Calculated properties

LaZrSbO6 (P312) by DFT-PBEsol (remark: doubtful) -> orientationally averaged effective hole mass (harmonic average) 2.189 m_e
RbAgC2 (P42/mmc) by DFT-r2SCAN (remark: doubtful: two programs disagree under PBEsol) -> orientationally averaged effective hole mass (harmonic average) 2.520 m_e
ZnCdTe2 (P-4m2), +1.5% axial strain in the [110] direction by DFT (LDA) -> orientationally averaged effective hole mass (harmonic average) 0.143 m_e
BaTiO3 (I4/m) by DFT-PBEsol -> orientationally averaged effective hole mass (harmonic average) 2.203 m_e